Simulation summary

compound, space group, theory, result
NaCaHgSb, F-43m, PBEsol+D3, hole effective mass m_h* harmonically averaged over directions 0.121 mₑ
HfSiC2, P3m1, PBEsol, hole effective mass m_h* harmonically averaged over directions 0.961 mₑ; G_Hill 61.35 GPa; Young's modulus E in the Hill approximation 164.3 GPa; second-order elastic constant C11 284.6 GPa; second-order elastic constant C12 101.7 GPa
MgZn2STeSe, C2, r2SCAN, hole effective mass m_h* harmonically averaged over directions 0.409 mₑ
Al5As3Sb2, R3m, MS0, hole effective mass m_h* harmonically averaged over directions 0.268 mₑ